According to DFT-r2SCAN, the MnFeHfSi2(100) surface [I-4m2] (slab thickness = 3.7 Å) (remark: doubtful) has a work function of 4.5 eV.
According to DFT (LDA), the YMnFeSi2(100) surface [I-4m2] (slab thickness = 3.8 Å) has a total magnetic moment per atom of 0.8 μB/atom.
According to r²SCAN+SOC, a Sb atom occupying a Sn lattice site (Sb_Sn) in ordered Si0.5Ge0.375Sn0.125 [C2] (1/6 substitution) (remark: doubtful) has a ΔE_sub of 0.4 eV.
At the SevenNet-0 (machine-learned potential) level, InAlBSb3 [Cm] shows a ΔE_f of 0.2 eV/atom.
At the HSE12s level, the (110) surface of Ti4FePd3 [P4/mmm] (8.0 Å film) (remark: doubtful: it includes the strain energy of another functional's geometry) shows a surface formation energy of 2.0 J m⁻².
At the DFT-PBEsol level, the Cs2PoI6(111) surface [Fm-3m] (slab thickness = 20.3 Å) shows an E_vac − E_CBM of 4.3 eV.
According to HSEsol, MgPd6Zn5 [Cmmm] has an electronic density of states near the Fermi level (within about 0.4 eV) of 0.195 states/eV per atom.
According to DFT-r2SCAN, Cu5Ag4 [I4/mmm] has a calculated E_g of 0.0 eV.
According to DFT-r2SCAN, the Sn4S5(001) surface [I4/m] (slab thickness = 5.5 Å) has a work function of 4.8 eV.
According to HSE12, a (010) surface slab of SrSn2Se3 (approximately 11 Å thick, indexed in the ordered unit cell, with S on the outermost Se sites) has an E_vac − E_CBM of 3.0 eV.
According to DFT-HSE06, Ag2HgSiSeTe3 [Cm] has a calculated E_g of 0.8 eV.
According to PET-OMat-S (machine-learned potential), Re substituting for Ta in TaNbO5 [Cc] (1 in 4) has a ΔE_sub of 5.3 eV.
According to DFT-PBEsol, MgSc2Ir [Fm-3m] has an electronic density of states near the Fermi level (within about 0.4 eV) of 0.668 states/eV per atom.
According to PBEsol+DMFT, L10 NiFe has a highest long-lived on-site d-electron moment in the paramagnetic (PM) phase of 2.226 μB and a largest equal-time local magnetic moment of any d shell of 2.582 μB.
According to rev-vdW-DF2, a Hf atom occupying a Sc lattice site (Hf_Sc) in Sc2MoAl3 [R-3m] (1/16 substitution) has an electronic density of states near the Fermi level (within about 0.4 eV) of 0.750 states/eV per atom.
According to DFT-PBEsol, a neutral missing As atom (V_As) in Cs2AuAs [Cmcm] (cell size N_atoms = 32) (remark: doubtful) has a total magnetization of the cell of 0.500 μB and a largest atomic spin magnetic moment of 0.021 μB.
According to DFT-HSE06, the IrF3(11-20) surface [R-3c] (slab thickness = 7.4 Å) has an E_vac − E_CBM of 5.9 eV.
At the SevenNet-l3i5 (machine-learned potential) level, a neutral missing Te atom (V_Te) (site 3 of 3) in Sc5AsTe5 [C2/m] (pure-element reservoirs, 33-atom supercell) shows a formation enthalpy of 2.9 eV.
At the DFT-r2SCAN level, neutral interstitial B (B_i) in Cu14AlSn [Amm2] (cell size N_atoms = 48) shows a maximum host-atom displacement of 0.424 Å.
At the SevenNet-l3i5 (machine-learned potential) level, a Ni atom occupying an Al lattice site (Ni_Al) in Y3ZnAl2 [P4/mmm] (1/8 substitution) shows a ΔE_sub of 0.3 eV.
According to SevenNet-l3i5 (machine-learned potential), a neutral missing As atom (V_As) in CaRhAsF [P4/nmm] (pure-element reservoirs, 32-atom supercell) has a formation enthalpy of 1.2 eV.
According to DFT-HSE06, the AuIn(10-10) surface [P6_3/mmc] (slab thickness = 7.4 Å) (remark: doubtful) has a work function of 3.9 eV.
According to SevenNet-l3i5+D3(BJ) (machine-learned potential), Al2SnSi3O11 [P1] has an average volume per atom of 14 Å³ per atom.
In the lab, undoped Mg2SiO4 (forsterite, Pnma) shows a band gap of 8.7 eV (300 K, normal-incidence specular reflectance). At the TASK level, Ge substituting for Si in wadsleyite (Mg2SiO4) [Imma] (1 in 4) shows a calculated widest DOS gap near the Fermi level E_F of 6.004 eV and a calculated energy of the lowest unoccupied state relative to the highest occupied state of 6.004 eV.